Calculated properties

niobium disulfide, neutral niobium-site vacancy in a sheet, 36-atom simulation cell / r²SCAN / height between the outermost atoms 3.310 Å / mean outward shift of the defect site's first shell of neighbours 0.201 Å / largest shift of a host atom 0.203 Å